First-principles data

crystal, symmetry, case, theory, remark, result
IrCoCuSi, "F-43m, #216", "Au replacing Cu, on 1 of 8 sublattice sites", DFT-r2SCAN, -, density of states within about 0.4 eV of the Fermi level 0.593 states/eV per atom
Pd13Al9, "P-3m1, #164", -, DFT (LDA), -, density of states within about 0.4 eV of the Fermi level 0.316 states/eV per atom
Mg3Ir2ZnSi2, "P3m1, #156", "Cd replacing Mg (next to 4 Ir, 4 Mg and 3 Si), on 1 of 12 sublattice sites", optB88-vdW, -, density of states within about 0.4 eV of the Fermi level 0.246 states/eV per atom
Ca3Ga2Ge2, Immm, -, DFT-PBEsol, -, density of states within about 0.4 eV of the Fermi level 0.306 states/eV per atom
Ir2Pt6GeSi7, "Pm, #6", "neutral interstitial Pt, 32-atom supercell", DFT (LDA), -, density of states within about 0.4 eV of the Fermi level 0.214 states/eV per atom
Ti3AuH3, "Pm-3n, #223", "neutral C in an interstitial position, 28-atom supercell", HSEsol, -, density of states within about 0.4 eV of the Fermi level 0.290 states/eV per atom
Co2Pt2Ni5, "C2/m, #12", -, rMS-RPBEl, -, density of states within about 0.4 eV of the Fermi level 1.001 states/eV per atom; spin polarisation near the Fermi level -62.99 %; largest spin moment on one atom 1.975 μB
Mg3Hf2ZrNi3, "Amm2, #38", -, AM05, -, density of states within about 0.4 eV of the Fermi level 0.840 states/eV per atom
Y5HfN6, "C2/m, #12", -, DFT-PBEsol, -, density of states within about 0.4 eV of the Fermi level 0.126 states/eV per atom
Ti2VFe, "P4/mmm, #123", -, DFT-r2SCAN, -, density of states within about 0.4 eV of the Fermi level 0.994 states/eV per atom
AlB2-type ZrB2, P6/mmm, -, MS1, -, density of states within about 0.4 eV of the Fermi level 0.102 states/eV per atom
magnesium plumbide, "Fm-3m, #225", -, DFT (LDA), -, density of states within about 0.4 eV of the Fermi level 0.143 states/eV per atom
2H-tantalum disulfide, -, "Pb replacing Ta, on 1 of 8 sublattice sites", HSE06+D3(BJ), "doubtful: the cells may differ in a second way, such as a distortion that only some of them made, so their differences needn't come from the stated change", density of states within about 0.4 eV of the Fermi level 0.380 states/eV per atom
Ni7Sn, P-6m2, -, MS1, -, density of states within about 0.4 eV of the Fermi level 0.671 states/eV per atom; spin polarisation near the Fermi level -45.30 %; largest spin moment on one atom 0.978 μB
Ru3Ge, "P6_3/mmc, #194", -, HISS, "doubtful: the average over energy may be far from the value at the Fermi level itself, and can even change the other way", density of states within about 0.4 eV of the Fermi level 0.877 states/eV per atom
B20 NiSi, P213, "Pd substituting for Si, 1 in 16", DFT-HSE06, -, density of states within about 0.4 eV of the Fermi level 0.211 states/eV per atom